Task: estimate the HSE06+D3 result for Be$_2$CuGaTe$_4$ in I$\bar{4}$, no. 82.
Answer: total magnetic moment per atom 0.00 μB per atom

Task: estimate the r2SCAN meta-GGA result for Fe13Si3 in Pm-3m.
Answer: total magnetic moment per atom 1.95 μB per atom

Q: What does r2SCAN meta-GGA give for In$_3$NbTi$_4$ in I4/mmm, no. 139?
A: The total magnetic moment per atom is 0.00 μB per atom.

Q: What does r²SCAN+rVV10 give for Cd3AsI3 in Pm?
A: The total magnetic moment per atom is 0.00 μB per atom.

Q: What does r²SCAN+rVV10 give for ordered GeSe$_{0.75}$S$_{0.25}$ in P$\bar{1}$, no. 2?
A: The total magnetic moment per atom is 0.00 μB per atom.

Q: What does r2SCAN meta-GGA give for Ca$_6$FeSb$_2$ in P$\bar{6}$2m, no. 189 (remark: the magnetic order is undecided)?
A: The total magnetic moment per atom is 0.35 μB per atom.

Q: What does r2SCAN meta-GGA give for Ag$_2$HfS$_3$ in Cmce, no. 64?
A: The total magnetic moment per atom is 0.00 μB per atom.

Task: estimate the r2SCAN meta-GGA result for Ge$_6$Mg$_5$Pr$_4$ in Cmc2$_1$, no. 36 (remark: 4f moments left out).
Answer: total magnetic moment per atom 0.00 μB per atom

Task: estimate the r2SCAN meta-GGA result for MnPt$_2$Ti in P4/mmm, no. 123.
Answer: total magnetic moment per atom 0.17 μB per atom

Q: What does r2SCAN meta-GGA give for Ag$_3$Ga$_5$Sr$_2$ in Ibam, no. 72?
A: The total magnetic moment per atom is 0.00 μB per atom.

Q: What does GGA-PBEsol give for G-phase Al$_{16}$Co$_7$Zr$_6$?
A: The total magnetic moment per atom is 0.00 μB per atom.

Q: What does r²SCAN+U give for MnSiF6 in R-3 (remark: the magnetic order is undecided)?
A: The total magnetic moment per atom is 0.00 μB per atom.

Task: estimate the r²SCAN+rVV10 result for hexagonal La$_2$O$_3$.
Answer: total magnetic moment per atom 0.00 μB per atom

Q: What does r2SCAN meta-GGA give for BaTiOF4 in Pbcm?
A: The total magnetic moment per atom is 0.00 μB per atom.

Task: estimate the r²SCAN+rVV10 result for Ga$_2$GeTe in I$\bar{4}$2d, no. 122.
Answer: total magnetic moment per atom 0.00 μB per atom

Task: estimate the r2SCAN meta-GGA result for AsInPd$_5$ in P4/mmm, no. 123.
Answer: total magnetic moment per atom 0.00 μB per atom

Task: estimate the r2SCAN meta-GGA result for Bi$_2$Fe in I4/mcm, no. 140.
Answer: total magnetic moment per atom 0.00 μB per atom

Task: estimate the r²SCAN+rVV10 result for YInO3 in P63cm.
Answer: total magnetic moment per atom 0.00 μB per atom

Task: estimate the r2SCAN meta-GGA result for pyrochlore La$_2$O$_7$Ti$_2$.
Answer: total magnetic moment per atom 0.00 μB per atom

Task: estimate the r2SCAN meta-GGA result for La5Ir2 in C2/c (remark: the magnetic order is undecided).
Answer: total magnetic moment per atom 0.05 μB per atom

Q: What does r2SCAN meta-GGA give for Na2Mg2Si2O7 in P-31m?
A: The total magnetic moment per atom is 0.00 μB per atom.

Q: What does r2SCAN meta-GGA give for CoMn in P4/mmm, no. 123 (remark: the magnetic order is undecided)?
A: The total magnetic moment per atom is 0.47 μB per atom.

Q: What does r2SCAN meta-GGA give for Fe$_5$Ga$_3$ in Cmmm, no. 65?
A: The total magnetic moment per atom is 1.63 μB per atom.

Q: What does r2SCAN meta-GGA give for GeHLaNi$_2$ in Cmcm, no. 63?
A: The total magnetic moment per atom is 0.00 μB per atom.

Q: What does r2SCAN meta-GGA give for Ir$_5$Y$_6$ in I4/mmm, no. 139?
A: The total magnetic moment per atom is 0.00 μB per atom.

Task: estimate the r2SCAN meta-GGA result for GeLi$_2$O$_3$ in Cmc2$_1$, no. 36.
Answer: total magnetic moment per atom 0.00 μB per atom

Task: estimate the r²SCAN+U result for CoF$_6$Sn in R$\bar{3}$, no. 148.
Answer: total magnetic moment per atom 0.00 μB per atom

Task: estimate the GGA-PBEsol result for Ti2Ta3B6 in Cmmm.
Answer: total magnetic moment per atom 0.00 μB per atom

Q: What does rev-vdW-DF2 give for PaSb$_2$ in P4/nmm, no. 129?
A: The total magnetic moment per atom is 0.00 μB per atom.

Q: What does r²SCAN+rVV10 give for CuInMg$_2$S$_4$ in I$\bar{4}$2m, no. 121?
A: The total magnetic moment per atom is 0.00 μB per atom.

Q: What does r2SCAN meta-GGA give for Ni$_3$SiTi$_2$ in P6$_3$/mmc, no. 194?
A: The total magnetic moment per atom is 0.27 μB per atom.

Task: estimate the r2SCAN meta-GGA result for MnCo2Al4 in R-3m.
Answer: total magnetic moment per atom 0.00 μB per atom